Computed values

AsP, 2D form, +0.75% biaxial strain in its plane by HSE06@PBE => electron affinity 3.6 eV
ordered In₀.₅Ga₀.₅Se, 2D form, +0.8% uniaxial strain along a shortest lattice vector by HSE06@PBE (remark: doubtful) => electron affinity 3.9 eV
GeSb₂Se₂Te₂, 2D form, +1.2% biaxial strain in its plane by PBE (remark: doubtful) => electron affinity 4.2 eV
CaHBr (calcium hydride bromide), 2D form by PBE+SOC => electron affinity 2.6 eV
H₃OBr, 2D form by PBE => electron affinity 2.3 eV
W₂MoS₆, 2D form, +0.8% uniaxial strain in its plane, at right angles to a shortest lattice vector by PBEsol => electron affinity 4.0 eV
Sb₂Se₂Te, 2D form by HSE06@PBE => electron affinity 4.5 eV
Mo2SSe3, sheet, -3% uniaxial strain along a shortest lattice vector by HSE06@PBE (remark: doubtful) => electron affinity 3.3 eV
CdPSe₃, 2D form, +1% biaxial strain in its plane by LDA => electron affinity 4.6 eV
GeS (germanium monosulfide), 2D form by HSE06 => electron affinity 2.9 eV
TaReS₂Se₂, 2D form by PBEsol => electron affinity 4.2 eV
Pb₃SO₆, 2D form by PBE => electron affinity 3.2 eV
Sb2Te2Se, sheet, +4% biaxial strain in its plane by r2SCAN+D4 => electron affinity 4.5 eV
Cu₂TeS₄, 2D form by HSEsol (remark: doubtful: the step to a band edge, which was taken from another method's bands, may not hold here) => electron affinity 5.0 eV
MnTiCl6, sheet, +1.2% biaxial strain in its plane by PBE => electron affinity 5.6 eV
BiSbTe3, sheet by PBE+D3 (remark: doubtful) => electron affinity 3.6 eV